DFT results

Compound & Symmetry & Case & expt. & Theory & Remark & Result \\
\hline
WNbCSi & R3m & - & - & optB88-vdW & - & formation energy -0.14 eV atom⁻¹ \\
ilmenite-type LiAsO3 & R-3, no. 148 & -1.6% biaxial strain in the (0001) plane & - & DFT (PBEsol) & - & minimum optical phonon frequency ω_min at the Γ point (imaginary modes negative) 202.6 cm-1; average high-frequency dielectric constant 3.562; orientationally averaged refractive index in the long-wavelength limit 1.887; optical birefringence (extraordinary minus ordinary) -0.205 \\
ordered Sc0.75In0.25N & R-3m, no. 166 & -1.5% uniaxial strain along [1-100] & - & WC & - & cell volume per atom 11.5 Å3/atom \\
wurtzite BP & P6_3mc, no. 186 & - & - & revPBE+D3(BJ) & - & minimum optical phonon frequency ω_min at the Γ point (imaginary modes negative) 218.2 cm-1 \\
MoPb2 & I4/mmm, no. 139 & - & - & MACE-MPA-0 (machine-learned potential) & - & cell volume per atom 22.5 Å3/atom \\
PtS2 & P-3m1, no. 164 & - & - & r2SCAN meta-GGA & doubtful: the gap is so narrow that the bands may be crossed or inverted & calculated minimum direct band gap 0.828 eV \\
InAl2N3 & P3m1 & - & - & DFT (PBEsol) & - & formation energy -0.91 eV atom⁻¹ \\
PbZn3Se2Te2 & Pm, no. 6 & - & - & GLLB-SC & - & calculated band gap E_g 1.09 eV \\
ordered Mg0.5Zn0.5SnO3 & R3, no. 146 & - & - & rigid-ion Morse (force field) & - & G_H 64.33 GPa; Young's modulus E in the Hill approximation 168.8 GPa; C11 288.3 GPa; C12 115.1 GPa; C13 81.45 GPa; C33 228.0 GPa \\
WS3 & Imma & +1% biaxial strain in the (010) plane & - & DFT (PBEsol) & - & N(E) within ~0.2 eV of E_F 0.571 states/eV per atom; E(ε) − E(0) 1.944 meV atom⁻¹; mean in-plane stress (negative in compression) 1.859 GPa \\
SrMgF4 & P4/nmm & - & - & PBE0 & - & calculated band gap E_g 8.89 eV \\
wurtzite InSb & P63mc & started as wurtzite & InSb (cubic, F-43m): formation enthalpy = -30.5 kJ/mol (298 K) & PET-MAD-S 1.6 (machine-learned potential) & - & formation energy -0.23 eV atom⁻¹ \\